DFT results

Crystal	Space group	Case	Method	Remark	Wavenumber of the lowest-lying optical phonon at the Brillouin zone centre (negative if imaginary) [cm⁻¹]
In2N	#166	-	rVV10	-	31.24
Fe2Al3	#164	-	r²SCAN	not the ground state	90.44
Sn2Ge3C	#156	under biaxial strain of +2.4% in the (10-10) plane, other dimensions fixed	r²SCAN	-	49.53
Sr2Rh	#225	-	r²SCAN	-	101.2